Calculated properties

[the study of a defect (r2SCAN, against HSE06's band edges, with one trapped carrier's self-interaction removed)] Tl3Ga3(TeO6)(AsO4)2 (P321, #150), Zn_Ga: defect's formation energy in mid-gap, under the growth that favours it = -0.07 eV
[r²SCAN] Ti3AlB4N2(10-17) surface (P6_3/mmc, #194): surface energy = 2.8 J/m²
[r2SCAN+rVV10] Li3Cd28VSe32 (lithium cadmium vanadium selenide) (R3m, #160): density = 5.35 g/cm³, energy above competing phases = 31 meV/atom, cohesive energy = 2.83 eV/atom
[the study of adsorption in HSE06+D4 (starting from r2SCAN's structures)] ScInAl2O6 (P21/m), (100) surface: adsorption energy of F by HSE06+D4 = 2.71 eV
[r2SCAN+rVV10, against HSE06's band edges] K2TlBiSe3 (potassium thallium bismuth selenide) (P2_13, #198), H_i: defect's donor level, below the conduction-band bottom = 0.78 eV, defect's deepest level, from the nearer band edge = 0.78 eV
[r²SCAN] A15 Ta3Sb: net moment = 0.0 μB per atom
[r2SCAN+rVV10] CdZnSb2 (cadmium zinc antimonide) (P2_12_12_1, #19): net moment = 0.0 μB per atom
[r²SCAN] intermetallic SrZn5(21-31) surface (P6/mmm, #191): surface energy = 0.9 J/m²